Simulation summary

P6<sub>3</sub>/mmc Cr<sub>2</sub>AlC(0001) on a Fdd2 Sr<sub>3</sub>P<sub>4</sub>(010) substrate
functional: r2SCAN+rVV10 with HSE06 band edges
remark: this method failed a lab check: a barrier's change between two metals on one substrate
E<sub>c</sub> − E<sub>F</sub> at the interface: 0.85 eV
E<sub>F</sub> − E<sub>v</sub> at the interface: 0.65 eV